| Compound | Case | Method | Remark | Result |
|---|---|---|---|---|
| amorphous SiO2 with 1.4 × 10¹⁴ free OH groups/cm² | etch step (*O)3Si(OH) + H2O(g) → (*O)2Si(OH)2 + *OH (H2O breaking the Si-O back bond, with a neighbouring group of the surface as the proton's relay), Si site with initial Si-O bond lengths of 1.62, 1.64, 1.64 and 1.66 Å, cleavage of the 1.64 Å bond, 1.45 nm² surface cell | transition-state theory on rev-vdW-DF2//r²SCAN+rVV10 | r2SCAN+rVV10 missed its lab check on barriers; a higher saddle may lie on the way; one patch of a glass that a learned potential made; one site of one small amorphous model; other bonds change too; the surface is metastable, as it has a lower form | log10 of the rate of crossing the barrier in s⁻¹ (from the gas at 1 Torr, per free site, 250 °C) -9.9; log10 of the rate of crossing the barrier in s⁻¹ (from the gas at 1 Torr, per free site, 600 °C) -5.6; log10 of the rate constant of crossing the barrier in s⁻¹ (from the adsorbed state, 25 °C) -21.7; log10 of the rate constant of crossing the barrier in s⁻¹ (from the adsorbed state, 250 °C) -7.3; log10 of the rate constant of crossing the barrier in s⁻¹ (from the adsorbed state, 600 °C) 0.3 |
| otherwise H-covered Si(110) | reaction SiCl4(g) → SiCl3* + Cl* (dissociative adsorption) at two top atoms that surface each other across a trough (bare Si and bare Si), 1.25 nm² cell | transition-state theory on HSE06-D3(BJ)//r²SCAN+rVV10 | r2SCAN+rVV10 missed its lab check on barriers | log10 of the rate of crossing the barrier in s⁻¹ (from the gas at 1 Torr, per free site, 400 °C) 0.5; log10 of the rate of crossing the barrier in s⁻¹ (from the gas at 1 Torr, per free site, 600 °C) 0.9; log10 of the rate of crossing the barrier in s⁻¹ (from the gas at 1 Torr, per free site, 800 °C) 1.2; log10 of the rate of crossing the barrier in s⁻¹ (from the gas at 1 Torr, per free site, 1000 °C) 1.4; log10 of the rate constant of crossing the barrier in s⁻¹ (from the adsorbed state, 400 °C) 8.0; log10 of the rate constant of crossing the barrier in s⁻¹ (from the adsorbed state, 600 °C) 9.0 |
| bare Rh(111) | etch step HF(g) → F (on 3 Rh) + H (on 3 Rh) (HF breaking its H-F bond), 0.99 nm² cell | transition-state theory on r²SCAN+rVV10 | not checked against measurements; r2SCAN+rVV10's magnetism here may be an artefact | log10 of the rate of crossing the barrier in s⁻¹ (from the gas at 1 Torr, per free site, 25 °C) 0.8; log10 of the rate of crossing the barrier in s⁻¹ (from the gas at 1 Torr, per free site, 250 °C) 1.9; log10 of the rate of crossing the barrier in s⁻¹ (from the gas at 1 Torr, per free site, 600 °C) 2.7; log10 of the rate constant of crossing the barrier in s⁻¹ (from the adsorbed state, 25 °C) 4.6; log10 of the rate constant of crossing the barrier in s⁻¹ (from the adsorbed state, 250 °C) 7.5; log10 of the rate constant of crossing the barrier in s⁻¹ (from the adsorbed state, 600 °C) 9.1 |
| β-Si3N4(0001) with 6.0 F and 6.0 NH per nm² | etch step (*N)SiF3 + CHF3(g) → *N(CHF2) + SiF4(g) (CHF3 breaking the last Si-N back bond; once the site has reacted with 2 HF), 1.50 nm² cell | transition-state theory on ωB97M-V//r²SCAN+rVV10 | r2SCAN+rVV10 missed its lab check on barriers; a lower path may exist | log10 of the rate of crossing the barrier in s⁻¹ (from the gas at 1 Torr, per free site, 25 °C) -53.3; log10 of the rate of crossing the barrier in s⁻¹ (from the gas at 1 Torr, per free site, 250 °C) -30.1; log10 of the rate of crossing the barrier in s⁻¹ (from the gas at 1 Torr, per free site, 600 °C) -17.6; log10 of the rate constant of crossing the barrier in s⁻¹ (from the adsorbed state, 25 °C) -48.2; log10 of the rate constant of crossing the barrier in s⁻¹ (from the adsorbed state, 250 °C) -22.9; log10 of the rate constant of crossing the barrier in s⁻¹ (from the adsorbed state, 600 °C) -9.3 |
| Cl-covered Ge(110) | reaction P(SiH3)3(g) + Cl* → P(SiH3)2* + SiH3Cl(g) (exchange with a surface group; the two bonds swap partners) at a surface Ge atom, 1.36 nm² cell | transition-state theory on rev-vdW-DF2//r²SCAN+rVV10 | not checked against measurements; includes the strain of a crowded layer | log10 of the rate of crossing the barrier in s⁻¹ (from the gas at 1 Torr, per free site, 300 °C) -16.5; log10 of the rate of crossing the barrier in s⁻¹ (from the gas at 1 Torr, per free site, 400 °C) -14.2; log10 of the rate of crossing the barrier in s⁻¹ (from the gas at 1 Torr, per free site, 500 °C) -12.5; log10 of the rate constant of crossing the barrier in s⁻¹ (from the adsorbed state, 300 °C) -9.3; log10 of the rate constant of crossing the barrier in s⁻¹ (from the adsorbed state, 400 °C) -6.5; log10 of the rate constant of crossing the barrier in s⁻¹ (from the adsorbed state, 500 °C) -4.5 |
| otherwise H-covered Si(001)-2×1 with rebonded SB steps | reaction Si2H6(g) → Si2H5* + H* (dissociative adsorption; Si2H5 goes to the Ge atom and H to the Si atom) at two neighbouring rebonded atoms at a step's foot (bare Si and bare Ge), 4.73 nm² cell | transition-state theory on RPBE//r²SCAN+rVV10 | r2SCAN+rVV10 missed its lab check on barriers | log10 of the rate of crossing the barrier in s⁻¹ (from the gas at 1 Torr, per free site, 400 °C) 1.6; log10 of the rate of crossing the barrier in s⁻¹ (from the gas at 1 Torr, per free site, 600 °C) 1.7; log10 of the rate of crossing the barrier in s⁻¹ (from the gas at 1 Torr, per free site, 800 °C) 1.8; log10 of the rate of crossing the barrier in s⁻¹ (from the gas at 1 Torr, per free site, 1000 °C) 1.9 |
| clean Si0.75Ge0.25(001) surface with (2×1) periodicity | reaction GeH4(g) → GeH3* + H* (dissociative adsorption) at the two atoms of one dimer (bare Si and bare Si), 2.41 nm² surface cell | transition-state theory on r²SCAN+rVV10 | this method missed its lab check on barriers; one random arrangement of the alloy | log10 of the rate of crossing the barrier in s⁻¹ (from the gas at 1 Torr, per free site, 400 °C) 3.0; log10 of the rate of crossing the barrier in s⁻¹ (from the gas at 1 Torr, per free site, 600 °C) 3.0; log10 of the rate of crossing the barrier in s⁻¹ (from the gas at 1 Torr, per free site, 800 °C) 3.1; log10 of the rate of crossing the barrier in s⁻¹ (from the gas at 1 Torr, per free site, 1000 °C) 3.1; log10 of the rate constant of crossing the barrier in s⁻¹ (from the adsorbed state, 400 °C) 8.9; log10 of the rate constant of crossing the barrier in s⁻¹ (from the adsorbed state, 600 °C) 9.7 |
| otherwise H-covered 4H-SiC(0001) | reaction C2H2(g) → C2H2* (addition to dangling bonds; one C atom bonds to the bare site) at a bare Si atom, a neighbouring Si bears H, 0.98 nm² cell | transition-state theory on r²SCAN+rVV10 | this method missed its lab check on barriers | log10 of the rate of crossing the barrier in s⁻¹ (from the gas at 1 Torr, per free site, 1100 °C) 4.3; log10 of the rate of crossing the barrier in s⁻¹ (from the gas at 1 Torr, per free site, 1350 °C) 4.4; log10 of the rate of crossing the barrier in s⁻¹ (from the gas at 1 Torr, per free site, 1600 °C) 4.4 |
| hydroxylated monoclinic HfO2(001) with a bridging OH coverage of 7.6 per nm² | etch step *Hf + *OH + HF(g) → *Hf-F + H2O(g) (HF turning OH into H2O), 1.06 nm² surface cell | transition-state theory on HSE06-D3(BJ)//r²SCAN+rVV10 | not checked against measurements; the barrier may be largely the molecule's release from another site; the products lie above the transition state | log10 of the rate of crossing the barrier in s⁻¹ (from the gas at 1 Torr, per free site, 600 °C) 4.0; log10 of the rate constant of crossing the barrier in s⁻¹ (from the adsorbed state, 25 °C) 8.4; log10 of the rate constant of crossing the barrier in s⁻¹ (from the adsorbed state, 250 °C) 10.3; log10 of the rate constant of crossing the barrier in s⁻¹ (from the adsorbed state, 600 °C) 11.2 |
| clean Si(001)-2×1, with one P atom just under the site | reaction SiH3CH3(g) → SiH2CH3* + H* (dissociative adsorption) at the two atoms of one dimer (bare Si and bare Si), 2.36 nm² cell | transition-state theory on HSE06-D3(BJ)//r²SCAN+rVV10 | r2SCAN+rVV10 missed its lab check on barriers; its electronic state is in doubt | log10 of the rate of crossing the barrier in s⁻¹ (from the gas at 1 Torr, per free site, 400 °C) 4.3; log10 of the rate of crossing the barrier in s⁻¹ (from the gas at 1 Torr, per free site, 600 °C) 3.7; log10 of the rate of crossing the barrier in s⁻¹ (from the gas at 1 Torr, per free site, 800 °C) 3.4; log10 of the rate of crossing the barrier in s⁻¹ (from the gas at 1 Torr, per free site, 1000 °C) 3.2; log10 of the rate constant of crossing the barrier in s⁻¹ (from the adsorbed state, 400 °C) 10.2; log10 of the rate constant of crossing the barrier in s⁻¹ (from the adsorbed state, 600 °C) 10.6 |
| clean Ge(001)-2×1 | reaction GeH4(g) → GeH3* + H* (dissociative adsorption; GeH3 goes to the Ge atom and H to the Ga atom) at the two atoms of one dimer (bare Ge and bare Ga), 2.56 nm² cell | transition-state theory on HSE06-D3(BJ)//r²SCAN+rVV10 | r2SCAN+rVV10 missed its lab check on barriers; a lower path may exist | log10 of the rate of crossing the barrier in s⁻¹ (from the gas at 1 Torr, per free site, 300 °C) -0.6; log10 of the rate of crossing the barrier in s⁻¹ (from the gas at 1 Torr, per free site, 400 °C) 0.0; log10 of the rate of crossing the barrier in s⁻¹ (from the gas at 1 Torr, per free site, 500 °C) 0.4; log10 of the rate constant of crossing the barrier in s⁻¹ (from the adsorbed state, 300 °C) 4.6; log10 of the rate constant of crossing the barrier in s⁻¹ (from the adsorbed state, 400 °C) 5.7; log10 of the rate constant of crossing the barrier in s⁻¹ (from the adsorbed state, 500 °C) 6.5 |
| HfF4 (100) | ligand transfer F* + TiCl4 → Cl* + TiFCl3, which hands Cl to a top Hf atom (originally bonded to 6 F), 1.52 nm² surface cell | transition-state theory on rev-vdW-DF2//r²SCAN+rVV10 | r2SCAN+rVV10 missed its lab check on barriers; a higher saddle may lie on the way; a lower path may exist; the products lie above the transition state; the saddle may be that of another motion | log10 of the rate of crossing the barrier in s⁻¹ (from the gas at 1 Torr, per free site, 150 °C) 2.0; log10 of the rate of crossing the barrier in s⁻¹ (from the gas at 1 Torr, per free site, 250 °C) 1.6; log10 of the rate of crossing the barrier in s⁻¹ (from the gas at 1 Torr, per free site, 350 °C) 1.4; log10 of the rate constant of crossing the barrier in s⁻¹ (from the adsorbed state, 150 °C) 8.8; log10 of the rate constant of crossing the barrier in s⁻¹ (from the adsorbed state, 250 °C) 9.6; log10 of the rate constant of crossing the barrier in s⁻¹ (from the adsorbed state, 350 °C) 10.1 |
| ScF3(100) surface at its five-coordinated site | ligand transfer F* + SiCl2(CH3)2 → Cl* + SiFCl(CH3)2, which hands Cl to a top Sc atom (originally bonded to 5 F), 1.62 nm² surface cell | transition-state theory on ωB97M-V//r²SCAN+rVV10 | r2SCAN+rVV10 missed its lab check on barriers | log10 of the rate of crossing the barrier in s⁻¹ (from the gas at 1 Torr, per free site, 150 °C) 2.4; log10 of the rate of crossing the barrier in s⁻¹ (from the gas at 1 Torr, per free site, 250 °C) 1.7; log10 of the rate of crossing the barrier in s⁻¹ (from the gas at 1 Torr, per free site, 350 °C) 1.3; log10 of the rate constant of crossing the barrier in s⁻¹ (from the adsorbed state, 150 °C) 4.0; log10 of the rate constant of crossing the barrier in s⁻¹ (from the adsorbed state, 250 °C) 5.3; log10 of the rate constant of crossing the barrier in s⁻¹ (from the adsorbed state, 350 °C) 6.2 |
| adsorbate-free GaAs(001)-β2(2×4) | reaction GaCl3(g) → GaCl2* + Cl* (dissociative adsorption; GaCl2 goes to the Ga atom and Cl to the As atom) at a threefold atom at the trench's edge and the dimer atom that it bears (bare Ga and bare As), 2.55 nm² surface cell | transition-state theory on r²SCAN+rVV10 | this method missed its lab check on barriers; one fragment hasn't reached its own site | log10 of the rate of crossing the barrier in s⁻¹ (from the gas at 1 Torr, per free site, 550 °C) 0.1; log10 of the rate of crossing the barrier in s⁻¹ (from the gas at 1 Torr, per free site, 700 °C) 0.4; log10 of the rate constant of crossing the barrier in s⁻¹ (from the adsorbed state, 400 °C) -0.5; log10 of the rate constant of crossing the barrier in s⁻¹ (from the adsorbed state, 550 °C) 2.0; log10 of the rate constant of crossing the barrier in s⁻¹ (from the adsorbed state, 700 °C) 3.8 |
| H/GaN(0001) | reaction NH3(g) + H* → NH2* + H2(g) (exchange with a surface group; the molecule's H atom bonds to the surface group's H atom, and the rest of the molecule stays on the surface) at a surface Ga atom, θ(H) = 3/4, in-plane cell area 1.05 nm² | transition-state theory on HSE06-D3(BJ)//r²SCAN+rVV10 | not checked against measurements | log10 of the rate of crossing the barrier in s⁻¹ (from the gas at 1 Torr, per free site, 700 °C) 4.7; log10 of the rate of crossing the barrier in s⁻¹ (from the gas at 1 Torr, per free site, 900 °C) 4.6; log10 of the rate of crossing the barrier in s⁻¹ (from the gas at 1 Torr, per free site, 1100 °C) 4.6; log10 of the rate constant of crossing the barrier in s⁻¹ (from the adsorbed state, 700 °C) 5.2; log10 of the rate constant of crossing the barrier in s⁻¹ (from the adsorbed state, 900 °C) 6.7; log10 of the rate constant of crossing the barrier in s⁻¹ (from the adsorbed state, 1100 °C) 7.8 |
| fluorinated α-Al2O3(0001), with 15.3 F per nm² | ligand transfer F* + AlCl(CH3)2 → CH3* + AlFCl(CH3), which hands CH3 to a top Al atom (originally bonded to 3 O and 3 F), 1.37 nm² cell | transition-state theory on RPBE//r²SCAN+rVV10 | r2SCAN+rVV10 missed its lab check on barriers; a surface atom is also pulled from its site; the products lie above the transition state | log10 of the rate of crossing the barrier in s⁻¹ (from the gas at 1 Torr, per free site, 150 °C) -24.9; log10 of the rate of crossing the barrier in s⁻¹ (from the gas at 1 Torr, per free site, 250 °C) -20.1; log10 of the rate of crossing the barrier in s⁻¹ (from the gas at 1 Torr, per free site, 350 °C) -16.8 |